According to PBEsol on rescaled r2SCAN geometries, mode I cleavage on (100) in silicon carbide (SiC) [F4̄3m, cubic] (cleaved between atomic layers 1.09 Å apart, one surface Si-terminated and the other C-terminated) (remark: not checked against measurements) has an ideal cleavage strength (rigid separation, estimated at the opening where the r2SCAN stress peaks) of 84.8 GPa.